Computed values

* one Y atom on free-standing monolayer 1H-MoSe2 with one Se vacancy in the upper face, where it lands from below: r²SCAN+rVV10 Bader charge of Y 1.38 e, Hirshfeld moment of Y 0.76 μB, net spin moment 3 μB, shortest Y-Se distance 2.63 Å
* gaseous COS, name: carbonyl sulfide: binary-encounter-Bethe (BEB) theory on Hartree-Fock orbitals with an ωB97M-V threshold (remark: not checked against measurements) total electron-impact ionization cross section at 12 eV 0.173 Å², total electron-impact ionization cross section at 15 eV 0.842 Å², total electron-impact ionization cross section at 20 eV 1.91 Å², total electron-impact ionization cross section at 30 eV 3.74 Å², total electron-impact ionization cross section at 50 eV 5.33 Å², total electron-impact ionization cross section at 70 eV 5.73 Å²
* Σ33 (441)[1-10] symmetric tilt grain boundary in CsCl-type RhAl: r²SCAN radius of the largest interstitial hole, to the nearest nucleus 2.19 Å
* a shorted capacitor of wurtzite Al0.67Sc0.33N (0001) between Al(111) electrodes, 8 cation planes thick, ordered alloy with zigzag chains of the rarer cation, fcc Al strained to fit the film, abrupt single-domain model, with 1 N added for each outermost cation at its top interface, polarized away from the top interface: TASK on r²SCAN+rVV10 geometries (remark: the same calculation in HSE06 missed its lab check; an electrode reconstructed) electron barrier (interface that the polarization points away from) 2.02 eV, electron barrier (interface that the polarization points toward) 1.42 eV, hole barrier (interface that the polarization points away from) 1.76 eV, hole barrier (interface that the polarization points toward) 2.36 eV